Computed values

compound & space group & system & functional & remark & DOS within ~0.4 eV of EF [states/eV per atom] \\
\hline
Hf1 Pt1 Si1 & P21/m & neutral Pt interstitial (Pt_i), 36-atom cell & PBEsol & - & 0.344 \\
Ga1 Rh1 Zr1 & P-62m & Sc incorporated on the Zr sublattice (Sc_Zr), 5.56% Sc & AM05 & doubtful: the cells may differ in a second way, such as a distortion that only some of them made, so their differences needn't come from the stated change & 0.562 \\